Cu1 La1 Se2 Sr1 Te1 in Cmcm | r2SCAN+rVV10 | energy above the ground-state hull 55 meV atom⁻¹ | atomization energy per atom 4.73 eV atom⁻¹ | density 5.54 g/cm3 | formation energy with SOC -1.687 eV atom⁻¹